First-principles data

r2SCAN+SOC gives IrRu2 (Immm) a volume per atom of 13.8 Å³/atom. PET-OMat-S (machine-learned potential) predicts that Al2Ti6N (P-3m1, no. 164) has a lowest zone-center optical phonon frequency (negative if imaginary) of 136.8 cm-1. mBEEF gives V2TiC (Cmcm, no. 63) a DOS within ~0.2 eV of EF of 0.687 states/eV per atom. HSE06 predicts that VMgO3 (Cmcm, no. 63) (+1.6% biaxial strain parallel to (100)) has a maximum spin magnetic moment on a single atom of 0.790 μ_B, a strain-induced change in total energy of 6.110 meV per atom and a mean in-plane stress σ∥ (positive = tensile) of 4.339 GPa. r2SCAN gives Y3As2 (R-3m, no. 166) a lowest zone-center optical phonon frequency (negative if imaginary) of 77.50 cm-1. r2SCAN gives SnCdAsSb (I212121, no. 24) a formation energy per atom of -0.13 eV atom⁻¹. r2SCAN gives Hg2Cd2MgSe5 (I-4m2, no. 119) (uniaxial [110] strain of -1.2%) a volume per atom of 28.5 Å³/atom. rSCAN predicts that BaCdO2 (P3121) (remark: doubtful) has a directional harmonic mean hole mass ⟨1/mh*⟩⁻¹ of 4.454 m0. PBEsol predicts that Cu4SrBaO4 (I-4m2, no. 119) has an average high-frequency dielectric constant of 6.172 and a static refractive index n(0) averaged over directions of 2.484. MS-PBEl gives CaPt3Al2 (P6/mmm) (remark: doubtful) a DOS within ~0.4 eV of EF of 0.258 states/eV per atom. r2SCAN predicts that PdLaCa (Cmcm, no. 63) has a formation energy per atom of -0.56 eV atom⁻¹. PBEsol predicts that Au2CdGeSe2S2 (P1) has a formation energy per atom of -0.24 eV atom⁻¹. SCAN gives Sc2AlN3 (P-3m1) (-1% biaxial strain in the (0001) plane) a strain-induced change in total energy of 3.954 meV per atom and a mean in-plane stress σ∥ (positive = tensile) of -5.963 GPa. r2SCAN predicts that InZnRh2 (P4/mmm, no. 123) (+1% biaxial strain parallel to (110)) has a DOS within ~0.2 eV of EF of 0.319 states/eV per atom, a ⟨vF⟩ of 6.281 10⁵ m/s, a strain-induced change in total energy of 2.958 meV per atom and a mean in-plane stress σ∥ (positive = tensile) of 3.105 GPa. PBEsol predicts that In2VZr3C2 (P3m1, no. 156) has a volume per atom of 16.7 Å³/atom. mBEEF predicts that BaCaZnBiAs (Cmc21) (remark: doubtful: the gap is so narrow that the bands may be inverted) has a directional harmonic mean hole mass ⟨1/mh*⟩⁻¹ of 0.210 m0. r2SCAN predicts that CdRb2F6 (Fm-3m, no. 225) has an a-axis length of 8.581 angstrom, a ρ_calc of 4.176 g/cm³ and an average nearest-neighbour interatomic distance of 2.265 angstrom. r2SCAN gives CaSrBa2S4 (Cmmm, no. 65) a lowest zone-center optical phonon frequency (negative if imaginary) of 73.75 cm-1, an average high-frequency dielectric constant of 4.422 and a static refractive index n(0) averaged over directions of 2.103. SCAN+rVV10 gives PdV2 (Fd-3m, no. 227) a DOS within ~0.2 eV of EF of 1.013 states/eV per atom and a relative energy vs. the P4/nmm polymorph of 106.4 meV per atom. MACE-MPA-0 (machine-learned potential) predicts that Zn2CaK2Te4 (C2/m, no. 12) has a lowest zone-center optical phonon frequency (negative if imaginary) of 42.49 cm-1. HSE06 predicts that Zr3MgN (Pmmm, no. 47) (uniaxial [100] strain of -1.2%) has a DOS within ~0.2 eV of EF of 0.364 states/eV per atom, a strain-induced change in total energy of 1.986 meV per atom and an applied uniaxial stress (σ > 0 for tension) of -2.612 GPa. vdW-DF2 gives BeKAs (P-6m2, no. 187) (at the lattice parameters of KBeP) a lowest zone-center optical phonon frequency (negative if imaginary) of 112.4 cm-1. PBEsol predicts that CdNaRbSe2 (I-4m2, no. 119) has an effective mass of electrons of 0.16 m0. rMS-RPBEl gives CuMn3 (Pm-3m, no. 221) (at the lattice parameters of Mn3Pt) a DOS within ~0.2 eV of EF of 1.045 states/eV per atom, a ⟨vF⟩ of 2.811 10⁵ m/s, a degree of spin polarisation around EF of -15.96 % and a maximum spin magnetic moment on a single atom of 2.567 μ_B.